Computed values

We ran optB88-vdW on MgTi₂Ta (space group Cmmm, orthorhombic) (in the unit cell of MgSc₂Ta) and found that its density of states within about 0.2 eV of the Fermi level is 1.058 states/eV per atom and its mean Fermi velocity is 2.115 10⁵ m/s.
When ScMoV₄ (space group F4̄3m, cubic) (in the unit cell of ScMoCr₄) is calculated with HISS, the density of states within about 0.2 eV of the Fermi level is 1.359 states/eV per atom.
When Lu3C2 (space group P-3m1) is calculated with PBEsol, the density of states within about 0.2 eV of the Fermi level is 0.555 states/eV per atom, the shear modulus (Hill average) is 36.02 GPa, the Young's modulus (Hill average) is 90.63 GPa, the elastic constant C11 is 189.1 GPa, the elastic constant C12 is 48.01 GPa and the elastic constant C13 is 16.36 GPa.
We ran HSE06 on Ru₂Cu₂Co (space group Immm, orthorhombic) (in the unit cell of Ru₂Rh₂Co) and found that its density of states within about 0.2 eV of the Fermi level is 0.324 states/eV per atom, its spin polarisation near the Fermi level is -11.13 % and its largest spin moment on one atom is 2.260 μB.
We ran LAK on ScPdAgZn (space group F4̄3m, cubic) and found that its density of states within about 0.2 eV of the Fermi level is 0.538 states/eV per atom and its mean Fermi velocity is 6.259 10⁵ m/s.
When B2 MnPd (+2.4% equibiaxial strain in (001), other strain components zero) is calculated with TM (remark: not the ground state), the density of states within about 0.2 eV of the Fermi level is 0.522 states/eV per atom, the spin polarisation near the Fermi level is -46.05 %, the largest spin moment on one atom is 4.001 μB and the mean in-plane stress, positive in tension is 6.802 GPa. When unstrained MnPd (CuAuI type, P4/mmm) is measured, the ordered moment is 4.4 μB (for Mn, 298 K, neutron diffraction).
We ran SCAN on ZrVSi (space group P4/nmm, tetragonal) and found that its density of states within about 0.2 eV of the Fermi level is 0.466 states/eV per atom.
We ran WC on HfAgInSn (space group Pmmm, orthorhombic) and found that its density of states within about 0.2 eV of the Fermi level is 0.415 states/eV per atom and its mean Fermi velocity is 6.481 10⁵ m/s.
We ran SCAN on Nb₄CuAl (space group I422, tetragonal) and found that its density of states within about 0.2 eV of the Fermi level is 0.835 states/eV per atom.
When IrRhIn₂ (space group P4/mmm, tetragonal) is calculated with optB86b-vdW, the density of states within about 0.2 eV of the Fermi level is 0.445 states/eV per atom and the mean Fermi velocity is 4.804 10⁵ m/s.
We ran HSE06 on SrScZn₂Ga₂ (space group P3̄m1, trigonal) and found that its density of states within about 0.2 eV of the Fermi level is 0.329 states/eV per atom.
We ran rVV10 on Mo₂TiTe₆ (space group R3̄, rhombohedral) (in the unit cell of Hf₂TiTe₆) and found that its density of states within about 0.2 eV of the Fermi level is 0.789 states/eV per atom, its spin polarisation near the Fermi level is 30.00 % and its largest spin moment on one atom is 1.717 μB.